| formula | symmetry | case | theory | remark | result |
|---|---|---|---|---|---|
| reaction Ir(Me-amd)(CO)2* → Ir(CO)2* + Me-amd* on Ir(111) precovered with 5.6 NH per nm² | - | 1.61 nm² cell, Me-amd: N,N'-dimethylacetamidinate | harmonic transition-state theory on optB88-vdW//rev-vdW-DF2 | the same calculation in rev-vdW-DF2 missed its lab check on clean surfaces' barriers; the layer has a lower arrangement that the search missed; the layer rearranges into a higher form than its reference, and a lower one may exist; the search may have missed a lower arrangement of the layer; may be too fast, as any rise to the separated fragments isn't counted | log10 of the forward rate constant in s⁻¹ (200 °C) 9.9; log10 of the forward rate constant in s⁻¹ (300 °C) 10.6; log10 of the forward rate constant in s⁻¹ (400 °C) 11.1; log10 of the reaction probability per collision from the gas (300 °C, if the layer doesn't block it) 0.0 |
| GaP | No. 216 | Te on P's site at the Ga core of the Lomer edge dislocation, Burgers vector 1/2⟨110⟩, line along ⟨110⟩, glide plane (001), core structure: 5/7 ring, one defect per 15.4 Å of line | r2SCAN | the crystal between the cell's cores is strongly sheared | distance from Te to its nearest atom (at the core, charge +1) 2.72 Å; Löwdin charge of Te (at the core, charge +1) 0.18 e; distance of its best site from the core's centre (charge +1) 2.3 Å; excess Voronoi volume of its best site in the clean core (charge +1) 24.3 % |